At the HSE06 on r2SCAN geometries level, a Zn atom (neighbours O at 1.98, 1.98, 2.01 and 2.09 Å; nearest metal Zn at 2.80 Å; 4.44 Å from the defect) at interstitial H (charge 0; as H on metal; nearest metals Zn at 1.7 Å, In at 2.2 Å, Zn at 2.5 Å, Ga at 2.8 Å and In at 3.1 Å) in a-InGaZnO4 at a low density of 5.24 g/cm³ (remark: a learned potential made the glass; the structure isn't a minimum in HSE06; this form is never the stable one in HSE06) shows a l = 0 component of the spin population in the atom's PAW augmentation sphere of -0.001 electrons, a p-orbital spin population in the atom's PAW sphere of 0.003 electrons and a l = 2 spin population in the atom's PAW augmentation sphere of 0.005 electrons.